Relaxed structures from a DFT study of interstitial N at the C core of the basal 30° Shockley partial in SiC (P63mc)

They can include metastable forms and reference structures, such as a clean host or a free molecule. Learned potentials proposed many of the starting structures, and made any amorphous part.

The defect in the dipole's cell (C448NSi448, charge +3), relaxed in r2SCAN:
897
Lattice="19.1785 -20.1684 -0.681 18.2296 20.1684 0.7312 0 0 12.3107" pbc="T T T"
C 15.364 -0.331 0.047
C 19.06 -2.833 0.147
Si 20.824 -2.201 0.13
C 9.987 -0.45 0.055
C 17.269 -17.957 0.188
Si 20.835 -17.331 0.199
C 20.889 -15.443 0.25
C 20.901 -5.353 0.238
Si 19.108 -4.73 0.22
C 13.725 -2.851 0.24
C 24.453 -2.793 0.192
Si 15.482 -2.219 0.166
Si 26.236 -2.169 0.229
C 15.553 -15.433 0.278
Si 19.116 -14.807 0.256
C 19.143 -12.913 0.286
C 24.501 -12.928 0.317
Si 15.589 -12.283 0.317
Si 20.928 -12.291 0.289
C 15.592 -10.399 0.316
C 20.934 -10.399 0.299
Si 17.371 -9.77 0.296
Si 22.716 -9.767 0.322
C 12.035 -7.885 0.344
C 17.361 -7.877 0.276
C 22.708 -7.863 0.315
Si 15.581 -7.257 0.288
Si 20.92 -7.246 0.28
C 15.558 -5.37 0.255
Si 13.779 -4.746 0.292
Si 24.478 -4.703 0.278
C 13.807 -12.901 0.357
C 10.258 -10.386 0.421
C 26.289 -10.407 0.385
Si 12.039 -9.768 0.367
Si 28.072 -9.775 0.45
Si 10.26 -7.273 0.405
Si 26.285 -7.224 0.39
C 10.256 -5.39 0.405
C 26.283 -5.306 0.357
Si 10.198 -2.333 0.388
C 28.068 -7.859 0.473
Si 8.477 -4.806 0.523
Si 29.892 -4.71 0.533
C 31.669 -5.349 0.59
C 8.467 -2.936 0.604
C 29.926 -2.796 0.584
C 3.215 -2.844 0.68
Si 4.986 -2.218 0.684
Si 31.746 -2.199 0.675
C 5.069 -0.325 0.789
C 31.844 -0.297 0.816
Si 3.316 0.313 0.798
Si 35.419 0.322 0.834
Si 30.128 0.377 0.867
C 3.428 2.201 0.884
Si 8.555 0.289 1.035
C 30.209 2.247 1.011
Si 7.03 2.806 0.975
Si 33.746 2.851 0.952
C 7.083 4.69 1.01
Si 5.299 5.341 0.973
Si 7.112 7.856 1.044
C 8.822 2.138 1.064
Si 28.5 2.948 1.143
Si 10.696 5.291 1.131
Si 32.025 5.383 1.061
C 10.689 7.205 1.126
C 28.479 4.797 1.162
Si 26.706 5.426 1.245
C 26.71 7.297 1.233
Si 12.473 7.849 1.204
Si 28.488 7.912 1.169
C 12.464 9.75 1.213
Si 24.926 10.405 1.227
C 24.93 12.288 1.222
Si 12.472 12.918 1.244
C 25 2.269 1.33
Si 12.516 2.777 1.345
C 12.493 4.674 1.252
C 23.184 4.758 1.325
Si 16.077 5.349 1.32
Si 21.401 5.38 1.342
C 16.053 7.244 1.279
C 21.386 7.268 1.309
Si 17.828 7.877 1.302
Si 23.153 7.902 1.285
C 17.818 9.766 1.292
C 23.151 9.78 1.267
Si 14.248 10.387 1.259
Si 19.595 10.4 1.293
C 14.251 12.29 1.28
C 19.602 12.293 1.303
Si 17.826 12.914 1.309
Si 23.156 12.908 1.274
C 17.85 14.805 1.341
C 23.173 14.794 1.31
Si 16.079 15.436 1.336
Si 21.405 15.43 1.346
C 14.331 2.185 1.409
C 19.708 2.216 1.426
Si 17.916 2.837 1.419
Si 23.211 2.878 1.38
C 17.867 4.725 1.353
C 16.127 17.333 1.396
Si 17.919 17.963 1.42
C 23.383 -0.294 1.546
Si 19.804 0.322 1.529
Si 25.093 0.395 1.481
C 17.996 19.859 1.5
C 12.613 -0.357 1.626
C 18.055 -0.323 1.553
Si 14.425 0.295 1.561
C 19.929 -17.959 1.723
Si 18.168 -17.325 1.736
C 16.392 -2.845 1.704
C 21.743 -2.82 1.69
Si 18.15 -2.211 1.668
Si 23.51 -2.188 1.696
C 18.215 -15.438 1.789
Si 16.45 -14.8 1.817
Si 21.789 -14.812 1.801
C 16.472 -12.91 1.847
C 21.818 -12.915 1.828
Si 18.255 -12.287 1.829
C 18.261 -10.401 1.833
Si 20.041 -9.769 1.834
C 14.696 -7.88 1.836
C 20.032 -7.872 1.819
Si 18.249 -7.253 1.808
C 18.227 -5.364 1.768
C 23.586 -5.336 1.817
Si 16.442 -4.739 1.775
Si 21.785 -4.721 1.771
C 27.192 -2.742 1.834
Si 12.821 -2.234 1.778
Si 12.926 -12.271 1.906
Si 23.606 -12.294 1.853
C 12.927 -10.396 1.897
C 23.611 -10.398 1.869
Si 14.705 -9.769 1.859
Si 25.394 -9.766 1.914
C 25.389 -7.852 1.919
Si 12.917 -7.265 1.872
Si 23.599 -7.237 1.859
C 12.897 -5.378 1.85
Si 11.119 -4.764 1.94
Si 27.186 -4.682 1.907
Si 9.366 -9.768 1.968
C 9.365 -7.891 1.951
Si 7.587 -7.281 2.027
Si 28.967 -7.234 2.03
C 28.973 -5.32 2.043
C 11.064 -2.841 1.95
C 7.592 -5.408 2.062
Si 5.831 -4.756 2.122
Si 29.017 -2.187 2.115
Si 32.58 -4.726 2.151
C 5.856 -2.86 2.195
C 32.623 -2.823 2.213
Si 7.629 -2.268 2.197
Si 2.34 -2.209 2.231
Si 34.428 -2.203 2.259
C 2.411 -0.314 2.313
C 29.15 -0.273 2.349
Si 0.66 0.32 2.323
C 34.505 -0.306 2.355
Si 5.959 0.296 2.366
Si 32.755 0.336 2.379
Si 4.329 2.828 2.448
C 7.71 -0.38 2.461
C 6.105 2.181 2.476
C 32.843 2.221 2.484
C 4.389 4.717 2.496
Si 31.106 2.876 2.555
C 9.791 4.653 2.644
C 31.124 4.754 2.605
Si 7.998 5.314 2.573
C 8.008 7.221 2.59
C 27.593 2.338 2.707
Si 9.78 2.748 2.667
Si 29.372 5.42 2.688
C 29.375 7.292 2.696
Si 9.794 7.846 2.656
C 9.788 9.753 2.679
Si 11.571 10.388 2.743
Si 27.604 0.543 2.754
Si 25.82 2.938 2.848
C 25.825 4.795 2.806
Si 13.397 5.326 2.792
C 13.376 7.228 2.756
C 18.722 7.256 2.847
C 24.044 7.286 2.823
Si 15.155 7.865 2.806
Si 20.492 7.888 2.846
Si 25.816 7.911 2.778
C 15.144 9.759 2.804
C 20.486 9.772 2.831
C 25.817 9.783 2.758
Si 16.925 10.394 2.828
Si 22.261 10.405 2.811
C 11.569 12.299 2.768
C 16.93 12.292 2.843
C 22.267 12.293 2.815
Si 15.152 12.913 2.828
Si 20.493 12.915 2.843
C 11.601 2.134 2.889
C 22.359 2.232 2.936
Si 15.24 2.822 2.935
C 15.193 4.711 2.858
C 20.53 4.738 2.892
Si 18.745 5.363 2.885
Si 24.046 5.407 2.85
C 15.174 14.808 2.859
C 20.514 14.802 2.877
Si 18.746 15.435 2.891
C 17.04 2.205 2.965
Si 20.573 2.852 2.951
C 18.789 17.33 2.95
C 15.397 -0.337 3.09
C 20.71 -0.313 3.084
C 26.038 -0.267 3.077
Si 17.148 0.31 3.066
Si 22.448 0.339 3.056
C 19.057 -2.835 3.221
Si 15.495 -2.224 3.23
Si 20.818 -2.202 3.206
C 17.266 -17.955 3.263
Si 20.829 -17.328 3.278
C 20.885 -15.44 3.329
Si 19.113 -14.806 3.335
C 15.568 -5.377 3.33
C 20.9 -5.354 3.314
Si 19.108 -4.731 3.296
C 13.746 -2.869 3.297
C 24.445 -2.795 3.272
Si 26.226 -2.166 3.314
Si 11.776 0.251 3.261
C 15.552 -15.432 3.354
C 13.806 -12.901 3.434
C 19.141 -12.912 3.364
C 24.5 -12.924 3.395
Si 15.589 -12.284 3.393
Si 20.926 -12.289 3.368
C 15.594 -10.403 3.391
C 20.933 -10.398 3.377
Si 12.039 -9.773 3.444
Si 17.372 -9.771 3.373
Si 22.715 -9.767 3.401
C 12.036 -7.894 3.422
C 17.365 -7.879 3.353
C 22.708 -7.864 3.393
Si 15.587 -7.262 3.365
Si 20.92 -7.248 3.357
C 26.28 -5.308 3.438
Si 13.79 -4.761 3.364
Si 24.475 -4.704 3.358
C 10.257 -10.388 3.498
C 26.289 -10.405 3.463
Si 28.072 -9.773 3.528
Si 10.256 -7.291 3.478
Si 26.284 -7.224 3.469
C 10.249 -5.422 3.484
C 28.068 -7.858 3.551
Si 8.478 -4.801 3.6
Si 29.89 -4.704 3.614
Si 10.224 -2.32 3.602
C 31.667 -5.346 3.667
C 8.474 -2.931 3.685
C 29.919 -2.787 3.666
C 3.209 -2.846 3.755
Si 4.98 -2.222 3.755
Si 31.74 -2.194 3.755
C 5.04 -0.328 3.857
C 31.828 -0.292 3.896
Si 3.3 0.315 3.868
Si 35.415 0.324 3.908
Si 8.575 0.267 3.978
Si 30.101 0.381 3.988
C 3.416 2.204 3.965
Si 33.744 2.852 4.029
C 8.809 2.143 4.13
C 30.197 2.254 4.092
Si 7.028 2.809 4.051
C 7.08 4.697 4.088
Si 5.297 5.345 4.051
Si 32.023 5.383 4.139
Si 7.111 7.859 4.123
C 10.212 -0.51 4.168
Si 28.48 2.953 4.245
C 28.48 4.807 4.238
Si 10.706 5.303 4.206
C 10.694 7.213 4.204
Si 28.486 7.912 4.245
C 12.507 4.688 4.324
Si 26.705 5.429 4.325
C 26.708 7.3 4.31
Si 12.476 7.853 4.281
C 12.466 9.753 4.291
C 23.149 9.779 4.345
Si 14.25 10.389 4.337
Si 24.925 10.401 4.306
C 24.928 12.281 4.304
Si 12.472 12.92 4.321
C 24.988 2.261 4.408
Si 12.547 2.797 4.412
C 17.868 4.725 4.43
C 23.18 4.757 4.403
Si 16.079 5.35 4.396
Si 21.399 5.379 4.42
C 16.054 7.246 4.356
C 21.384 7.267 4.387
Si 17.828 7.877 4.379
Si 23.151 7.902 4.364
C 17.818 9.766 4.369
Si 19.596 10.4 4.372
C 14.251 12.292 4.357
C 19.602 12.293 4.381
Si 17.826 12.914 4.387
Si 23.156 12.908 4.352
C 17.849 14.805 4.419
C 23.17 14.791 4.387
Si 16.079 15.436 4.413
Si 21.404 15.429 4.423
C 14.366 2.19 4.479
C 19.711 2.216 4.504
Si 17.92 2.837 4.495
Si 23.21 2.875 4.458
C 16.125 17.334 4.471
Si 17.917 17.963 4.498
C 18.058 -0.322 4.629
C 23.348 -0.294 4.607
Si 14.549 0.296 4.626
Si 19.805 0.321 4.605
Si 25.068 0.375 4.562
C 17.991 19.859 4.578
Si 18.153 -2.211 4.744
C 12.856 -0.373 4.691
C 19.927 -17.959 4.802
Si 18.166 -17.326 4.814
C 18.23 -5.366 4.846
Si 21.782 -4.722 4.848
C 16.397 -2.847 4.779
C 21.733 -2.823 4.767
Si 12.886 -2.268 4.846
Si 23.497 -2.185 4.772
C 18.214 -15.438 4.868
Si 16.449 -14.801 4.895
Si 21.788 -14.81 4.879
C 16.471 -12.911 4.925
C 21.817 -12.914 4.906
Si 18.254 -12.288 4.908
Si 23.606 -12.296 4.931
C 18.261 -10.402 4.912
C 23.611 -10.399 4.948
Si 14.712 -9.777 4.937
Si 20.041 -9.769 4.913
C 14.71 -7.895 4.914
C 20.033 -7.873 4.898
Si 12.936 -7.291 4.948
Si 18.251 -7.255 4.886
Si 23.598 -7.238 4.937
C 12.935 -5.425 4.925
C 23.582 -5.339 4.895
Si 16.446 -4.741 4.852
C 27.192 -2.739 4.909
Si 12.927 -12.269 4.984
C 12.93 -10.396 4.976
Si 9.366 -9.771 5.048
Si 25.394 -9.766 4.993
C 9.364 -7.896 5.032
C 25.389 -7.852 4.998
Si 11.163 -4.846 5.004
Si 27.187 -4.675 4.986
C 11.179 -3.016 4.998
Si 7.588 -7.28 5.105
Si 28.967 -7.232 5.107
C 7.59 -5.408 5.138
C 28.973 -5.32 5.121
Si 5.828 -4.758 5.197
Si 32.581 -4.726 5.228
Si 7.602 -2.256 5.239
Si 29.015 -2.159 5.207
C 5.842 -2.87 5.268
C 32.627 -2.824 5.286
Si 2.342 -2.209 5.309
Si 34.429 -2.203 5.334
C 7.602 -0.366 5.392
C 2.415 -0.314 5.395
C 34.512 -0.305 5.428
Si 0.66 0.32 5.402
Si 5.915 0.303 5.42
C 29.142 -0.257 5.474
Si 32.766 0.337 5.453
C 6.096 2.187 5.55
Si 4.327 2.833 5.525
C 32.844 2.223 5.559
Si 31.104 2.877 5.632
C 4.387 4.72 5.573
Si 8.007 5.311 5.646
Si 9.813 2.743 5.704
C 9.804 4.654 5.713
C 31.125 4.757 5.682
C 8.011 7.22 5.667
Si 9.796 7.85 5.733
C 27.586 2.377 5.779
Si 29.375 5.431 5.761
C 13.378 7.231 5.835
C 29.376 7.3 5.772
C 9.789 9.755 5.757
C 25.816 9.782 5.837
Si 11.572 10.39 5.821
C 11.57 12.3 5.846
C 10.266 -0.522 5.91
C 11.654 2.151 5.939
Si 25.829 2.942 5.913
C 15.198 4.715 5.938
C 25.82 4.803 5.882
Si 13.403 5.33 5.87
Si 24.046 5.409 5.927
C 18.722 7.256 5.925
C 24.042 7.288 5.9
Si 15.157 7.866 5.884
Si 20.492 7.887 5.924
Si 25.815 7.911 5.856
C 15.145 9.759 5.882
C 20.486 9.772 5.909
Si 16.926 10.394 5.906
Si 22.261 10.405 5.89
C 16.931 12.292 5.921
C 22.268 12.293 5.894
Si 15.152 12.914 5.906
Si 20.493 12.915 5.922
C 15.175 14.808 5.936
C 17.052 2.207 6.045
C 22.361 2.231 6.018
Si 15.254 2.827 6.011
Si 20.575 2.851 6.032
C 20.529 4.737 5.971
Si 18.745 5.363 5.964
C 20.514 14.802 5.956
Si 18.746 15.435 5.969
C 18.789 17.33 6.028
C 25.945 -0.285 6.083
Si 22.447 0.338 6.133
Si 27.58 0.56 6.135
C 15.444 -0.334 6.187
C 20.708 -0.313 6.169
Si 11.906 0.26 6.151
Si 17.175 0.312 6.159
C 17.267 -17.956 6.342
C 19.055 -2.834 6.302
C 24.431 -2.803 6.346
Si 15.517 -2.223 6.313
Si 20.816 -2.203 6.286
Si 20.832 -17.331 6.356
C 15.552 -15.432 6.433
C 20.886 -15.442 6.407
Si 19.114 -14.807 6.413
C 19.141 -12.913 6.442
Si 20.927 -12.29 6.446
C 17.369 -7.881 6.432
Si 15.591 -7.265 6.443
Si 20.92 -7.248 6.436
C 15.577 -5.381 6.409
C 20.899 -5.355 6.394
Si 13.801 -4.769 6.44
Si 19.107 -4.731 6.375
Si 24.471 -4.705 6.435
C 13.775 -2.879 6.381
Si 26.203 -2.15 6.368
C 13.806 -12.9 6.513
C 24.504 -12.931 6.471
Si 15.589 -12.285 6.474
C 15.596 -10.404 6.473
C 20.933 -10.399 6.456
C 26.29 -10.407 6.541
Si 12.041 -9.774 6.523
Si 17.374 -9.773 6.452
Si 22.715 -9.768 6.48
C 12.038 -7.896 6.5
C 22.708 -7.864 6.473
Si 26.285 -7.221 6.548
C 26.28 -5.304 6.516
Si 10.276 -2.333 6.478
C 10.258 -10.388 6.579
Si 28.072 -9.774 6.606
C 28.068 -7.858 6.629
Si 10.257 -7.294 6.561
C 10.255 -5.43 6.558
C 31.671 -5.349 6.744
Si 8.489 -4.788 6.659
Si 29.895 -4.705 6.688
C 8.503 -2.909 6.719
C 29.935 -2.798 6.739
C 3.212 -2.845 6.834
Si 4.986 -2.22 6.826
Si 31.753 -2.194 6.83
Si 8.687 0.233 6.782
C 5.054 -0.328 6.943
C 31.874 -0.295 6.97
Si 3.31 0.314 6.953
Si 35.417 0.323 6.987
Si 30.148 0.355 7.038
C 3.421 2.202 7.043
Si 7.055 2.784 7.109
Si 33.744 2.851 7.106
Si 5.306 5.335 7.125
C 8.865 2.109 7.167
C 30.202 2.248 7.166
C 7.096 4.679 7.16
Si 32.023 5.383 7.216
Si 7.114 7.856 7.199
Si 28.486 2.985 7.293
C 28.49 4.832 7.315
Si 10.713 5.306 7.276
C 10.695 7.215 7.281
Si 28.488 7.912 7.325
C 12.51 4.688 7.402
Si 26.709 5.432 7.398
C 16.054 7.246 7.436
C 26.709 7.302 7.388
Si 12.477 7.854 7.359
Si 23.152 7.902 7.442
C 12.467 9.754 7.369
C 17.818 9.766 7.447
C 23.15 9.78 7.424
Si 14.25 10.389 7.415
Si 19.595 10.4 7.449
Si 24.926 10.404 7.386
C 14.253 12.291 7.435
C 24.93 12.285 7.385
Si 12.473 12.919 7.399
Si 23.157 12.909 7.431
C 25.001 2.256 7.484
Si 12.559 2.796 7.475
Si 23.219 2.872 7.536
C 17.868 4.726 7.511
C 23.183 4.755 7.482
Si 16.079 5.351 7.477
Si 21.401 5.377 7.499
C 21.385 7.267 7.465
Si 17.828 7.877 7.458
C 19.602 12.293 7.459
Si 17.826 12.914 7.465
C 17.849 14.805 7.497
C 23.172 14.792 7.467
Si 16.079 15.436 7.491
Si 21.406 15.43 7.501
C 16.126 17.335 7.549
Si 25.07 0.362 7.621
C 14.371 2.192 7.553
C 19.712 2.216 7.586
Si 17.921 2.838 7.577
Si 17.917 17.963 7.576
C 12.808 -0.364 7.719
C 18.067 -0.32 7.724
C 23.35 -0.298 7.702
Si 14.533 0.298 7.689
Si 19.812 0.322 7.695
C 17.994 19.859 7.658
C 21.733 -2.823 7.848
Si 18.156 -2.21 7.83
C 19.93 -17.961 7.881
Si 18.168 -17.328 7.892
C 18.215 -15.44 7.946
C 18.231 -5.365 7.927
Si 16.447 -4.74 7.933
Si 21.782 -4.722 7.928
C 16.401 -2.845 7.868
Si 12.88 -2.251 7.9
Si 23.499 -2.188 7.85
Si 16.45 -14.802 7.973
Si 21.795 -14.816 7.955
C 16.471 -12.912 8.005
C 21.821 -12.919 7.983
Si 18.255 -12.289 7.986
Si 23.61 -12.301 8.008
C 18.262 -10.402 7.991
C 23.612 -10.402 8.025
Si 14.709 -9.772 8.015
Si 20.041 -9.77 7.992
C 14.704 -7.887 7.991
C 20.033 -7.873 7.977
Si 12.928 -7.276 8.025
Si 18.251 -7.254 7.965
Si 23.598 -7.237 8.016
C 12.921 -5.399 8
C 23.583 -5.337 7.975
C 11.14 -2.915 8.028
C 27.206 -2.721 7.977
Si 12.927 -12.268 8.064
C 12.93 -10.395 8.056
Si 9.366 -9.768 8.128
Si 25.395 -9.767 8.07
C 9.366 -7.891 8.114
C 25.389 -7.853 8.075
Si 11.149 -4.793 8.061
Si 27.191 -4.666 8.058
Si 7.593 -7.269 8.182
Si 28.967 -7.232 8.184
C 7.603 -5.386 8.212
C 28.975 -5.32 8.197
Si 5.837 -4.75 8.269
Si 32.582 -4.727 8.307
C 5.872 -2.856 8.336
Si 7.649 -2.25 8.28
Si 29.051 -2.169 8.278
C 32.63 -2.826 8.368
Si 2.343 -2.209 8.384
Si 34.432 -2.203 8.415
C 7.772 -0.364 8.365
C 2.419 -0.315 8.474
C 34.52 -0.307 8.512
Si 0.664 0.319 8.482
Si 6.01 0.294 8.464
Si 32.774 0.333 8.535
Si 27.646 0.555 8.514
C 29.279 -0.292 8.574
C 6.128 2.171 8.615
C 32.848 2.221 8.638
Si 4.345 2.821 8.596
C 4.398 4.709 8.649
Si 31.108 2.874 8.702
Si 8.008 5.303 8.72
C 8.011 7.214 8.744
Si 9.833 2.762 8.751
C 9.807 4.657 8.782
C 31.127 4.755 8.761
Si 29.377 5.43 8.842
Si 9.795 7.845 8.811
C 9.789 9.751 8.835
C 27.625 2.374 8.859
C 13.376 7.229 8.915
C 29.377 7.3 8.857
Si 25.817 7.911 8.933
C 25.817 9.782 8.916
Si 11.571 10.388 8.898
C 11.57 12.298 8.923
C 11.649 2.137 9.004
Si 25.854 2.933 8.983
C 15.193 4.713 9.018
C 25.83 4.796 8.956
Si 13.398 5.328 8.951
Si 18.745 5.363 9.043
Si 24.052 5.405 9.002
C 18.722 7.256 9.004
C 24.045 7.286 8.978
Si 15.155 7.865 8.964
Si 20.493 7.887 9.002
C 15.144 9.758 8.96
C 20.486 9.772 8.987
Si 16.925 10.393 8.984
Si 22.261 10.405 8.968
C 16.931 12.291 8.999
C 22.267 12.293 8.972
Si 15.153 12.913 8.984
Si 20.493 12.915 8.999
C 15.176 14.807 9.015
C 20.515 14.802 9.033
Si 18.746 15.435 9.047
C 17.043 2.206 9.126
C 22.364 2.231 9.096
Si 15.245 2.825 9.093
Si 20.576 2.851 9.111
C 20.53 4.737 9.05
C 18.791 17.33 9.106
N 10.395 -0.535 9.174
C 26.076 -0.244 9.192
Si 11.908 0.255 9.196
Si 17.154 0.312 9.241
Si 22.456 0.34 9.218
C 15.404 -0.331 9.271
C 20.716 -0.311 9.259
C 17.269 -17.958 9.421
Si 20.838 -17.335 9.432
C 19.057 -2.833 9.386
C 24.454 -2.789 9.42
Si 15.499 -2.22 9.394
Si 20.82 -2.202 9.368
Si 26.237 -2.135 9.445
C 15.553 -15.433 9.511
C 20.891 -15.446 9.483
Si 19.117 -14.809 9.49
C 19.143 -12.915 9.52
C 24.507 -12.937 9.549
Si 20.929 -12.292 9.523
C 20.934 -10.4 9.534
Si 17.372 -9.771 9.529
C 17.364 -7.878 9.51
Si 15.586 -7.259 9.521
Si 20.92 -7.247 9.515
C 15.567 -5.374 9.488
C 20.9 -5.354 9.474
Si 13.79 -4.754 9.519
Si 19.107 -4.73 9.455
Si 24.48 -4.698 9.51
C 13.747 -2.861 9.461
C 13.807 -12.901 9.592
Si 15.589 -12.284 9.551
C 15.594 -10.401 9.55
C 26.29 -10.409 9.618
Si 12.039 -9.767 9.601
Si 22.716 -9.768 9.556
C 12.035 -7.884 9.578
C 22.708 -7.864 9.55
Si 10.258 -7.272 9.635
Si 26.286 -7.221 9.622
C 10.258 -5.391 9.63
C 26.284 -5.303 9.589
Si 10.29 -2.271 9.557
Si 8.961 0.273 9.642
C 10.259 -10.385 9.658
Si 28.072 -9.775 9.683
C 28.068 -7.859 9.705
Si 8.494 -4.764 9.738
C 31.672 -5.353 9.823
Si 29.897 -4.713 9.767
C 8.507 -2.846 9.811
C 29.939 -2.81 9.823
C 3.221 -2.842 9.907
Si 4.998 -2.22 9.889
Si 31.755 -2.196 9.912
C 5.106 -0.33 9.993
Si 3.334 0.311 10.017
C 31.877 -0.297 10.064
Si 35.421 0.321 10.068
Si 30.152 0.361 10.095
C 3.435 2.197 10.116
C 8.889 2.102 10.211
C 30.22 2.243 10.247
Si 7.067 2.76 10.176
Si 33.746 2.85 10.184
C 7.103 4.662 10.238
Si 5.311 5.327 10.202
Si 32.024 5.383 10.293
Si 7.114 7.854 10.277
Si 28.508 2.952 10.358
C 28.488 4.807 10.399
Si 10.701 5.293 10.364
C 10.691 7.205 10.362
Si 12.474 7.849 10.438
Si 28.488 7.913 10.405
C 12.465 9.75 10.447
C 12.499 4.68 10.481
Si 26.712 5.425 10.474
C 16.053 7.244 10.514
C 21.386 7.268 10.543
C 26.711 7.298 10.466
Si 17.828 7.877 10.536
Si 23.154 7.902 10.518
C 17.818 9.765 10.525
C 23.152 9.78 10.501
Si 14.249 10.386 10.492
Si 19.595 10.4 10.527
Si 24.927 10.406 10.461
C 14.253 12.289 10.513
C 19.602 12.293 10.537
C 24.93 12.288 10.457
Si 12.474 12.916 10.477
Si 17.826 12.914 10.543
Si 23.157 12.909 10.505
C 23.174 14.795 10.538
C 14.349 2.19 10.636
C 25.007 2.271 10.557
Si 12.535 2.788 10.561
Si 23.219 2.877 10.61
C 17.866 4.725 10.589
C 23.186 4.758 10.558
Si 16.076 5.348 10.556
Si 21.402 5.379 10.576
C 17.85 14.805 10.575
Si 16.08 15.436 10.57
Si 21.407 15.431 10.576
C 16.128 17.333 10.629
Si 25.117 0.397 10.674
C 19.708 2.216 10.664
Si 17.915 2.837 10.657
Si 17.919 17.963 10.654
C 17.997 19.858 10.737
C 12.74 -0.352 10.818
C 18.048 -0.32 10.804
C 23.398 -0.291 10.779
Si 14.487 0.299 10.785
Si 19.803 0.322 10.774
C 16.386 -2.841 10.948
C 21.746 -2.819 10.925
Si 18.147 -2.209 10.909
Si 23.516 -2.186 10.925
C 19.934 -17.962 10.956
Si 18.17 -17.328 10.969
C 18.217 -15.44 11.023
Si 21.794 -14.816 11.032
Si 18.248 -7.252 11.043
C 18.225 -5.363 11.005
C 23.587 -5.334 11.049
Si 16.439 -4.736 11.012
Si 21.787 -4.72 11.004
Si 12.857 -2.237 10.996
Si 16.451 -14.802 11.05
C 16.472 -12.911 11.082
C 21.822 -12.919 11.06
Si 12.927 -12.269 11.141
Si 18.255 -12.288 11.063
Si 23.609 -12.299 11.084
C 12.928 -10.393 11.132
C 18.261 -10.401 11.068
C 23.612 -10.401 11.101
Si 14.706 -9.769 11.092
Si 20.04 -9.769 11.068
Si 25.395 -9.767 11.146
C 14.699 -7.881 11.069
C 20.031 -7.872 11.054
Si 12.923 -7.266 11.104
Si 23.6 -7.236 11.091
C 12.91 -5.384 11.081
Si 11.14 -4.771 11.149
Si 27.189 -4.676 11.136
C 11.109 -2.878 11.132
C 27.2 -2.734 11.06
Si 9.367 -9.762 11.204
C 9.368 -7.879 11.188
C 25.39 -7.852 11.151
Si 7.591 -7.269 11.254
Si 28.966 -7.236 11.262
C 7.598 -5.384 11.283
C 28.974 -5.324 11.275
Si 5.824 -4.766 11.349
Si 29.028 -2.186 11.342
C 8.929 -0.324 11.335
Si 32.582 -4.729 11.384
C 5.836 -2.866 11.421
C 32.63 -2.828 11.448
Si 7.6 -2.35 11.423
Si 2.351 -2.209 11.462
Si 34.432 -2.204 11.494
C 2.436 -0.314 11.544
C 29.181 -0.278 11.583
C 34.519 -0.308 11.594
Si 0.672 0.318 11.556
Si 5.944 0.294 11.57
Si 32.775 0.333 11.611
C 6.137 2.17 11.697
C 32.851 2.22 11.719
Si 4.343 2.822 11.675
C 4.398 4.709 11.727
Si 31.114 2.876 11.778
C 31.128 4.754 11.839
Si 8.002 5.301 11.801
C 8.009 7.213 11.822
C 7.624 -0.407 11.869
Si 27.621 0.542 11.896
C 27.604 2.337 11.927
Si 9.796 2.718 11.871
C 9.789 4.632 11.87
Si 29.376 5.422 11.918
C 29.376 7.293 11.934
Si 9.793 7.844 11.889
C 9.788 9.75 11.912
C 25.829 4.795 12.036
Si 13.392 5.321 12.031
C 13.374 7.224 11.992
Si 15.154 7.863 12.041
Si 25.819 7.912 12.01
C 15.143 9.757 12.038
C 25.819 9.784 11.991
Si 11.57 10.387 11.976
Si 22.261 10.406 12.044
C 11.569 12.297 12.001
C 22.268 12.294 12.048
C 11.612 2.143 12.098
Si 25.83 2.939 12.068
C 15.188 4.709 12.097
C 20.531 4.737 12.126
Si 18.745 5.363 12.119
Si 24.05 5.407 12.08
C 18.723 7.256 12.081
C 24.046 7.286 12.056
Si 20.493 7.888 12.079
C 20.487 9.773 12.064
Si 16.924 10.393 12.061
C 16.93 12.29 12.076
Si 15.152 12.912 12.062
Si 20.493 12.916 12.076
C 15.176 14.806 12.092
C 20.517 14.804 12.11
Si 18.747 15.435 12.124
C 17.031 2.205 12.205
C 22.366 2.232 12.17
Si 15.23 2.821 12.174
Si 20.576 2.851 12.186
C 18.795 17.331 12.183
C 20.724 -0.311 12.326
C 26.068 -0.262 12.316
Si 11.759 0.258 12.294
Si 17.13 0.311 12.321
Si 22.468 0.342 12.29
